First-principles data

rev-vdW-DF2 gives the reaction Ir(EtCp)(cod)* → Ir(cyclo[CCH2CH2CHCHCH2CH2CH])(EtCp)* + H* on Ir(111) precovered with 7.4 O per nm² (1.61 nm² cell, cod: 1,5-cyclooctadiene) (remark: this method missed its lab check on clean surfaces' barriers; any barrier to entering the layer is left out) a transition-state energy relative to the gas-phase reactant of -0.21 eV.

B2GP-PLYP-D3(BJ)//ωB97X-D3(BJ) gives the gas-phase ion-pair formation e⁻ + Ni(EtCp)H → NiH⁺ + EtCp⁻ + e⁻ (remark: not checked against measurements) a thermochemical threshold at 0 K of 9.50 eV.

HSE06 on r2SCAN geometries gives an O atom (bonded to 3 In and 1 Ga at 1.83 to 2.33 Å) in a-InGaZnO (In:Ga:Zn = 3:1:1) (sample 4, generated by quenching, no defect introduced) (remark: such values missed their lab check; a learned potential made the glass) a nuclear quadrupole coupling constant C_Q of ¹⁷O of -3.04 MHz.

ωB97X-D3(BJ) gives the gas-phase abstraction Pt(CH3)2(cod) + Cl → Pt(cyclo[CH2CH2CHCHCH2CHCHCH])(CH3)2 + HCl (cod: 1,5-cyclooctadiene) a R_C–H (reacting bond in reactant 1) of 1.11 Å, a Mayer bond order of the reacting C-H bond in the first reactant of 0.94, a Hirshfeld partial charge on the Pt atom of the first reactant of 0.36 e and a Hirshfeld atomic charge of the carbon at the reaction centre in the first reactant of -0.07 e.

DFT (r2SCAN) gives a free-standing 3.13 nm thick (100) film of RhAl [Pm-3m] (21 atomic layers, both faces Al-terminated) (remark: magnetic here, unlike the bulk, perhaps spuriously) a DOS at E_F of 0.281 states/(eV atom).

transition-state theory on HSE06-D3(BJ)//r2SCAN+rVV10 gives the reaction Ru(PhEt)(Et-chd) → Ru(PhEt)* + Et-chd (Ru(PhEt)(Et-chd) = (1-ethyl-1,4-cyclohexadiene)(ethylbenzene)ruthenium) on amorphous HfO2 with 6.7 OH per nm² (1.19 nm² cell, gas at 10 Pa) (remark: r2SCAN+rVV10 missed its lab check on sticking probabilities; a higher saddle may lie on the way; a lower path may exist; a structure isn't fully relaxed; crowded by its periodic images; one patch of a glass that a learned potential made; the saddle may be that of another motion; with estimated vibrations) a log10 of the net rate per site in s⁻¹ at 150 °C, for this reaction in the absence of competing ones of -18.0, a log10 of the net rate per site in s⁻¹ at 250 °C, for this reaction in the absence of competing ones of -12.5, a log10 of the net rate per site in s⁻¹ at 350 °C, for this reaction in the absence of competing ones of -10.7 and a log10 of the net rate per site in s⁻¹ at 450 °C, for this reaction in the absence of competing ones of -9.6.

optB88-vdW//r2SCAN+rVV10 predicts that the reaction NH2* + EtSH → SEt* + NH3 (EtSH = ethanethiol) on a-Si3N4 with 4.3 NH2/nm² and 4.3 NH/nm² (1.16 nm² supercell) (remark: r2SCAN+rVV10 missed its lab check on barriers; its edge-sharing tetrahedra may be unusually reactive; one patch of a glass that a learned potential made; the slab has a lower form) has an activation barrier relative to the adsorbed state of 1.07 eV and a transition-state level, with the zero of energy at the separated reactants of 0.33 eV.

RPBE-D3//r2SCAN+rVV10 predicts that COS on an amorphous SiO2 film surface with [OH] = 4.1 nm⁻² (0.69 intact molecules per nm²) (remark: the same calculation in r2SCAN+rVV10 missed its lab check; one small patch, and a learned potential made the glass; the surface is metastable, as it has a lower form) has a binding energy to the surface (negative if bound) of -0.44 eV.